DFT results

r2SCAN gives AcPaO4 (C2/c) a net moment of 0.00 μB per atom.
r2SCAN predicts that tetragonal CsCaCo4P4 (P4/mmm) (remark: the magnetic order is undecided) has a net moment of 0.17 μB per atom.
r2SCAN gives Pa2O4S (Cmmm) a net moment of 0.00 μB per atom.
PBE gives tetragonal CaCu2AlSe4 (I-42m) a net moment of 0.00 μB per atom.
r2SCAN predicts that KMoReO6 (F-43m) has a net moment of 0.00 μB per atom.
r2SCAN+U predicts that trigonal HoCrTeO6 (P-31c) (remark: 4f moments left out) has a net moment of 0.00 μB per atom.
r2SCAN gives monoclinic K2Ni(CO3)2 (C2/m) a net moment of 0.18 μB per atom.
r2SCAN predicts that Sr2FeRuO6 (I4/mmm) has a net moment of 0.00 μB per atom.
r2SCAN+rVV10 predicts that AgTcF7 (Pc) (remark: the magnetic order is undecided) has a net moment of 0.00 μB per atom.
r2SCAN gives Rb2ZnFe2S4 (P42/nnm) a net moment of 0.00 μB per atom.
r2SCAN predicts that tetragonal Mg2CrH8 (I-42m) has a net moment of 0.00 μB per atom.
r2SCAN+rVV10 gives orthorhombic disilver trioxide (Fdd2) a net moment of 0.00 μB per atom.
PBEsol gives FeRuSi (Pnma) a net moment of 0.00 μB per atom.
r2SCAN+rVV10 predicts that SrHgF4 (I41/amd) has a net moment of 0.00 μB per atom.
r2SCAN+U predicts that rhombohedral MoO(OH) (R3m) has a net moment of 0.00 μB per atom.
r2SCAN gives rock salt tin(II) selenide a net moment of 0.00 μB per atom.
PBE0 predicts that tetragonal SrLa2Sc2O7 (I4/mmm) has a net moment of 0.00 μB per atom.
PBE predicts that orthorhombic ruthenium ditelluride has a net moment of 0.00 μB per atom.
r2SCAN+rVV10 gives Li2NiCl6 (P-31m) a net moment of 0.00 μB per atom.
r2SCAN gives RbAg (Pm-3m) a net moment of 0.00 μB per atom.
r2SCAN predicts that orthorhombic CaNi5Ge3 (Cmcm) has a net moment of 0.00 μB per atom.
r2SCAN+rVV10 gives orthorhombic Ar2K3F3 (Immm) a net moment of 0.00 μB per atom.
r2SCAN+rVV10 predicts that orthorhombic RbPd2AuS4 (Cmmm) has a net moment of 0.00 μB per atom.
r2SCAN gives rhombohedral rubidium tetrafluoroferrate(III) (R3m) a net moment of 0.28 μB per atom.